First-principles data

With PBEsol+U, we obtain for Cs3CuF5 in P4/mbm (+3% uniaxial strain along [110], other dimensions held) a net moment of 0.11 μB/atom.